Formula & Space group & System & Method & Result \\
\hline
Y$_4$RuCu$_3$ & P4/mmm & - & r²SCAN & ΔH$_f$ -0.27 eV atom⁻¹ \\
Rb$_2$BeF$_4$ & Pnma & (100) surface plane, Rb-terminated, with F beneath, from the bulk band edges & HSE & E$_{vac}$ − E$_{CBM}$ -0.83 eV \\
Co$_4$Ni$_3$ & Immm & (001) surface plane, terminated by half a layer of Ni, with Co, Ni, Co and Co beneath & r²SCAN & workfunction 4.47 eV \\
SrLuCuSe$_3$ & Cmcm & (130) surface plane, Cu-terminated, with SrSe beneath & r²SCAN & out-of-plane displacement of outer copper atoms (positive away from the slab centre) -0.49 Å \\